First-principles data

(110)-oriented Ba6RuPo2 surface (No. 225) by r2SCAN+rVV10 -> work function φ 2.43 eV
(111)-oriented Yb3IrC4 surface (No. 12) by r2SCAN+rVV10 -> work function φ 3.21 eV
(10-11)-oriented Rh2HfSn surface (No. 194) by r²SCAN -> work function φ 3.90 eV
(001)-oriented CaNb2O4 surface (No. 63) by r²SCAN -> work function φ 2.12 eV